Simulation summary

1. InZrHfC (space group R3m): DFT-r2SCAN formation enthalpy -0.81 eV atom⁻¹
2. PdY2Te (space group R3m): r2SCAN+rVV10 formation enthalpy -1.17 eV atom⁻¹
3. PaPu2F12 (space group C2/m): r2SCAN+U formation enthalpy -4.02 eV atom⁻¹
4. PbBaCl4 (space group P4/mmm): r2SCAN+rVV10 formation enthalpy -2.21 eV atom⁻¹
5. AgIrY2C (space group P4/mmm): DFT-r2SCAN formation enthalpy -0.62 eV atom⁻¹
6. InRu2Mg2 (space group Cmmm): DFT-r2SCAN formation enthalpy -0.07 eV atom⁻¹
7. C6H8CaO7 (space group C2/m): r2SCAN+rVV10 formation enthalpy -0.99 eV atom⁻¹
8. HgAg2Rb2Cl6 (space group R-3m): r2SCAN+rVV10 formation enthalpy -1.23 eV atom⁻¹
9. CrCu3S4 (space group I-42m): DFT-r2SCAN formation enthalpy -0.49 eV atom⁻¹
10. ThTlBr5 (space group Immm): r2SCAN+rVV10 formation enthalpy -1.56 eV atom⁻¹
11. Rb3UCl7 (space group Cm): r2SCAN+U formation enthalpy -2.20 eV atom⁻¹
12. CsTcS2O8 (space group P-3): DFT-r2SCAN formation enthalpy -1.58 eV atom⁻¹
13. RbLaPtO3 (space group C2/m): DFT-r2SCAN formation enthalpy -2.14 eV atom⁻¹
14. InCu6Y12 (space group Im-3): DFT-r2SCAN formation enthalpy -0.24 eV atom⁻¹
15. Sc2TiB6 (space group P6/mmm): DFT-r2SCAN formation enthalpy -0.96 eV atom⁻¹
16. La2SrSe4 (space group Cmcm): r2SCAN+rVV10 formation enthalpy -2.30 eV atom⁻¹
17. Np2MgK2S6 (space group C2/m): r2SCAN+rVV10 formation enthalpy -1.75 eV atom⁻¹
18. GaK2I3 (space group Immm): r2SCAN+rVV10 formation enthalpy -1.20 eV atom⁻¹
19. NbMnRuIr (space group F-43m): DFT-r2SCAN formation enthalpy -0.47 eV atom⁻¹
20. C12H8Cl4N2 (space group C2/c): r2SCAN+rVV10 formation enthalpy -0.10 eV atom⁻¹
21. LiHI (space group Immm): r2SCAN+rVV10 formation enthalpy -0.88 eV atom⁻¹
22. PuScFrSe5 (space group Cmcm): r2SCAN+rVV10 formation enthalpy -1.57 eV atom⁻¹
23. SnAgSr2 (space group Fm-3m): DFT-r2SCAN formation enthalpy -0.53 eV atom⁻¹
24. Ru2YB2 (space group I4/mmm): DFT-r2SCAN formation enthalpy -0.55 eV atom⁻¹
25. Ir4CoV5 (space group P4/mmm): DFT-r2SCAN formation enthalpy -0.46 eV atom⁻¹
26. Al2PdNb (space group P4/mmm): DFT-r2SCAN formation enthalpy -0.64 eV atom⁻¹
27. Al4Rh3Co (space group P4/mmm): DFT-r2SCAN formation enthalpy -1.01 eV atom⁻¹
28. PdIr4La2As3 (space group P-4m2): DFT-r2SCAN formation enthalpy -0.78 eV atom⁻¹
29. Ra2PuO10P2 (space group C2/m): DFT-r2SCAN formation enthalpy -2.94 eV atom⁻¹
30. C6H16Cl2GeP2 (space group C2/c): r2SCAN+rVV10 formation enthalpy -0.30 eV atom⁻¹
31. NiSc2P (space group Amm2): DFT-r2SCAN formation enthalpy -1.09 eV atom⁻¹
32. FeNa2TeO6 (space group R3): r2SCAN+U formation enthalpy -1.56 eV atom⁻¹